Simulation summary

Ru11Mo in Pmm2 | LAK | density of states N(E) averaged over approximately E<sub>F</sub> ± 0.4 eV: 0.812 states/eV per atom